DFT results

rock-salt HfN (Fm-3m) by DFT (LDA) -> density of states within about 0.4 eV of the Fermi level 0.297 states/eV per atom
IrCo2NiAl4 (P4/mmm, #123), Zn-on-Ni substitution (ZnNi), 1 in 4 by DFT (LDA) -> density of states within about 0.4 eV of the Fermi level 0.463 states/eV per atom, largest spin moment on one atom 0.002 μB
Si4Ge3C (P-43m, #215) by GFN1-xTB (tight binding) -> density of states within about 0.4 eV of the Fermi level 0.168 states/eV per atom, highest zone-centre vibration of the computed cell 428.6 cm⁻¹, energy of mixing from SiGe and SiC in the F-43m structure 138.2 meV/atom
NiAuIn2 (C2/m, #12) by DFT-PBE -> density of states within about 0.4 eV of the Fermi level 0.409 states/eV per atom
Nb2S3Se (P3m1), neutral Se vacancy (site 2 of 2), 36-atom cell by DFT-PBE (remark: doubtful) -> density of states within about 0.4 eV of the Fermi level 0.635 states/eV per atom
Hf3TiC4 (C2/m), neutral Hf vacancy (site 1 of 2), 32-atom cell by DFT-PBE -> density of states within about 0.4 eV of the Fermi level 0.275 states/eV per atom
1T-TiSe2, La-on-Ti substitution (LaTi), 1 in 9 by DFT (LDA) -> density of states within about 0.4 eV of the Fermi level 0.338 states/eV per atom
Ag (Cmcm, #63) by DFT-PBE -> density of states within about 0.4 eV of the Fermi level 0.276 states/eV per atom, Drude plasma energy (mean over directions) 8.918 eV, resistivity times mean free path, ρλ (mean over directions) 8.605 10⁻¹⁶ Ω m²; vs observed: Ag (Fm-3m): plasma energy 9.2 eV (Drude plasma energy)